Computed values

compound	system	functional	remark	result
gaseous CoF2Cl	name: chlorodifluorocobalt	binary-encounter-Bethe (BEB) theory on Hartree-Fock orbitals with an ωB97M-V threshold	not checked against measurements	total electron-impact ionization cross section at 15 eV 0.249 Å²
antipolar orthorhombic (Pbca) HfO2 with La on 12.5% of the cation sites and compensating vacancies on 3.12% of the O sites, with the dopants filling adjacent cation planes in turn, normal to the polar phase's c axis	stress-free, Hf28La4O62 cell	r²SCAN+rVV10	-	mean Bader charge of La 2.15 e; mean Bader charge of Hf 2.72 e; mean Bader charge of O -1.37 e
glassy GeS2	reaction S-S + HBr → S-Br + H-S of one molecule with one S-S bond, for the bond with the lowest-lying transition state identified	r²SCAN+rVV10	barely checked against measurements; a learned potential made the glass; probably about 0.2 eV too low, to judge by coupled cluster on molecules	activation barrier (from the molecule's lowest state beside the bond) 1.05 eV
reaction Al(iPr-amd)Cl* → AlCl* + iPr-amd* on Al/Cu-terminated η2-CuAl(001) (axes b < c < a)	iPr-amd: N,N'-diisopropylacetamidinate	r²SCAN+rVV10//rev-vdW-DF2	this method puts whole depositions too far uphill	reaction energy (each species adsorbed separately) 0.59 eV
planar-constrained layered-hexagonal Al0.67Sc0.33N:As (As on 8.33% of anion sites)	zero pressure, one Al32Sc16N44As4 SQS	HSE06 on r²SCAN+rVV10 geometries	this method missed its lab check	calculated band gap (counting any defect levels) 1.82 eV
bare C54-phase TiSi2(001)	surface Ti atom (bonded to H and 8 Si; level with the adsorbate-free surface's top heavy atom) beside intact adsorbed SiH(NMe2)3, surface coverage 0.64 nm⁻²	RPBE ΔSCF on r²SCAN+rVV10 geometries	its lab check passed, but had no case like this; the thin slab distorts; the surface is metastable, as it has a lower form	core-level Ti 2p3/2 binding-energy shift (relative to the substrate's own line) 0.43 eV
S in-diffusion saddle point for the Si termination of IrSi(011)	axes b < a < c, 1.3 S atoms/nm², between its most stable site up to 2.15 Å deep and that 2.15 to 4.3 Å deep	rev-vdW-DF2	a whole plane shifted sideways, so it may depend on the slab's size	height of S above the clean surface's top atoms -3.31 Å; distance from S to the nearest Ir 2.24 Å; distance from S to the nearest Si 2.28 Å; Bader charge of S -0.69 e
monoclinic HfO2	lutetium–copper complex (Lu_{Hf}–Cu_{i}), charge 0, atom: O with 1 Cu at 1.89 Å, 2 Hf at 2.06 to 2.16 Å and 1 Lu at 2.22 Å, 1.9 Å from the defect	PBEsol ΔSCF on r²SCAN geometries	such values missed their lab check	core-level O 1s binding-energy shift (relative to the same site in the perfect crystal) 0.47 eV; core-level O 1s binding-energy shift (relative to the mean over O's sites in the perfect crystal) 0.23 eV
wurtzite AlN	arsenic replacing aluminum (AsAl), defect charge -1, spin moment 1 μ_B, n_def = 1×10²⁰ cm⁻³, scattering by free carriers excluded, direction-averaged	PBEsol (partly with r²SCAN force constants) + T-matrix and Boltzmann transport	the same calculation in r2SCAN missed its lab check on dopants that give free carriers; the defect's scattering is probably a little low; leaves out scattering by the defect's spin or reorientation; from a small supercell, whose images affect the defect strongly	lattice thermal conductivity at 300 K (with only the defect's force-constant change) 114 W/(m K)
amorphous Ga-Zn oxide (Ga:Zn = 1:5)	O atom (bonded to 4 Zn; to 5 Zn without the defect; 2.60 Å from the defect) at an O vacancy holding one H (charge +1; as H on metal; the missing O was bonded to 1 Ga and 2 Zn; nearest metals Zn at 1.7 Å, Zn at 1.9 Å, Ga at 2.4 Å, Zn at 2.8 Å and Zn at 2.8 Å)	HSE06 on r²SCAN geometries	such values missed their lab check; a learned potential made the glass	quadrupole coupling C_Q of ¹⁷O -2.21 MHz
non-crystalline SiOCN with 11 atom % H (represented by Si40O40N18C10H14)	reaction Si-O + HBr → Si-Br + H-O of one molecule with one Si-O bond, at a typical Si–O–Si linkage of 120°, breaking bond 1.62 Å, target Si bonded to 3 O and 1 N, leaving O to 2 Si	r²SCAN+rVV10	barely checked against measurements; the glass is a bond-switching model; probably about 0.2 eV too low, to judge by coupled cluster on molecules; the highest of 2 saddles; the attacked bond doesn't fully break; the search may have missed a lower form	transition-state energy (relative to the free gas and the empty glass) 2.46 eV; activation barrier (from the molecule's lowest state beside the bond) 2.93 eV
SiO2(101) (α-cristobalite, 4.9 single silanols/nm²)	reaction O-AlMe(OiPr)* + N2H4 → O-Al(OiPr)(NHNH2)* + CH4 (co-reactant's ligand exchange; following O-H* + AlMe2(OiPr) → O-AlMe(OiPr)* + CH4; the grafted Al is bonded to one O and one OH of the surface), lateral cell size 1.63 nm²	RPBE//r²SCAN+rVV10	r2SCAN+rVV10 missed its lab check on barriers	activation barrier (from the adsorbed state) 1.40 eV; transition-state energy (relative to the separated reactants) 0.94 eV; reverse barrier (from the adsorbed products) 1.43 eV